First-principles data

Zn$_2$CdS$_3$ (Cc) by r2SCAN → lattice thermal conductivity in its best direction at 300 K by the Boltzmann equation in r2SCAN 11.23 W/(m K)
corundum-type In2O3 (R-3c) by r2SCAN → lattice thermal conductivity in its best direction at 300 K by the Boltzmann equation in r2SCAN 16.08 W/(m K), rise in the lattice thermal conductivity in r2SCAN at 300 K with one isotope of each element 0.1 %
ZnIn3AsSe4 (P1) by r2SCAN+rVV10 → lattice thermal conductivity in its best direction at 300 K by the Boltzmann equation in r2SCAN 5.21 W/(m K)
Mg$_6$Se$_5$S (C2/m) by r2SCAN → lattice thermal conductivity in its best direction at 300 K by the Boltzmann equation in r2SCAN 5.48 W/(m K)
MgZn2Se3 (Imm2) by r2SCAN+rVV10 → lattice thermal conductivity in its best direction at 300 K by the Boltzmann equation in r2SCAN 14.82 W/(m K)
CdErCsTe$_3$ (Cmcm) by r2SCAN+rVV10 → lattice thermal conductivity in its best direction at 300 K by the Boltzmann equation in r2SCAN 1.64 W/(m K)
YAP (AlYO$_3$) by r2SCAN → lattice thermal conductivity in its best direction at 300 K by the Boltzmann equation in r2SCAN 12.24 W/(m K)
PbSiTe$_2$ (Pm) by r2SCAN+rVV10 → lattice thermal conductivity in its best direction at 300 K by the Boltzmann equation in r2SCAN 2.19 W/(m K)
GaInCu$_2$Te$_4$ (I$\bar{4}$) by r2SCAN+rVV10 → lattice thermal conductivity in its best direction at 300 K by the Boltzmann equation in r2SCAN 8.75 W/(m K)
Sr2GeO4 (P21/c) by r2SCAN → lattice thermal conductivity in its best direction at 300 K by the Boltzmann equation in r2SCAN 2.48 W/(m K)
Ga$_2$Te$_2$Se (Cc), temperature: 300 by r2SCAN+rVV10 → lattice thermal conductivity in its best direction at 300 K by the Boltzmann equation in r2SCAN 3.85 W/(m K), mean lattice thermal conductivity with one isotope of each element at 300 K by the Boltzmann equation in r2SCAN 3.26 W/(m K), share of the heat-carrying phonons' scattering that is by four-phonon collisions at 300 K by the Boltzmann equation in r2SCAN 14.8 %, free path beyond which half of the heat is carried at 300 K by the Boltzmann equation in r2SCAN 73.1 nm, lattice thermal conductivity along a at 300 K by the Boltzmann equation in r2SCAN 3.04 W/(m K), lattice thermal conductivity along b at 300 K by the Boltzmann equation in r2SCAN 2.94 W/(m K)
BaAu2SiSe4 (I222) by r2SCAN → lattice thermal conductivity in its best direction at 300 K by the Boltzmann equation in r2SCAN 1.35 W/(m K)
HgBeS2 (I-42d) by r2SCAN → lattice thermal conductivity in its best direction at 300 K by the Boltzmann equation in r2SCAN 2.13 W/(m K)
Ga$_5$CuS$_8$ (C2) by r2SCAN → lattice thermal conductivity in its best direction at 300 K by the Boltzmann equation in r2SCAN 12.31 W/(m K)
GaCd$_2$CuTe$_4$ (I$\bar{4}$2m) by r2SCAN → lattice thermal conductivity in its best direction at 300 K by the Boltzmann equation in r2SCAN 4.51 W/(m K)
ZnTbSbO (P4/nmm) by r2SCAN → lattice thermal conductivity in its best direction at 300 K by the Boltzmann equation in r2SCAN 3.26 W/(m K), rise in the lattice thermal conductivity in r2SCAN at 300 K with one isotope of each element 0.4 %